monoclinic HfTaSnS6 (space group Cm) was studied in LDA, where its N(E) within ~0.2 eV of EF equals 0.240 states/eV per atom. rhombohedral K4HgP2 (space group R-3m) (under biaxial strain of +1% in the (11-20) plane) was studied in r2SCAN, where its E_strain equals 0.844 meV/atom and its avg. in-plane stress (+ = tension) equals 0.400 GPa. Within r2SCAN, rhombohedral MgTi3Ru4 (space group R-3m) (lattice parameters set to MgTi3Fe4 values) is found to have a bulk modulus B of 217 GPa. orthorhombic TiRhPtCu (space group Pmmm) (pressurized to 6 GPa) was studied in HSE06, where its average volume per atom equals 13.4 Å3/atom. LaPtGa5 (space group P4/mmm) was studied in LDA (remark: doubtful: it includes the strain energy of another functional's geometry), where its ΔEf equals -0.60 eV atom⁻¹. rhombohedral Ba2CaB6O12 (space group R-3) was studied in mBJ, where its theoretical Eg^dir equals 7.828 eV. rhombohedral Ag3Mn3VS8 (space group R-3m) (under biaxial strain of -0.75% in the (0001) plane) was studied in HISS, where its magnetic moment per atom equals 0.87 μB/atom. Within GFN1-xTB (tight binding), tetragonal Be4HgTe5 (space group I-4m2) is found to have a bulk modulus B of 79 GPa.